| Compound | Space group | Theory | Formation energy [eV atom⁻¹] |
|---|---|---|---|
| hexagonal Rh2Ta | #194 | r²SCAN | -0.55 |
| CaCd2Ga2N4 | Cm | PET-OMat-S (machine-learned potential) | -0.14 |